Calculated properties

crystal  symmetry  system  functional  shortest Sr–O separation, defect charge +1 [Å]  distance of the Sr atom from the lattice site, charge +1 [Å]  shortest Sr–O separation, defect charge 0 [Å]  distance of the Sr atom from the lattice site, charge 0 [Å]
Zn2SnO4  P4122  Sr on Zn's site, on the 4c site with 4 O neighbours at a mean 1.99 Å  DFT (r2SCAN)  2.25  0.07  2.26  0.03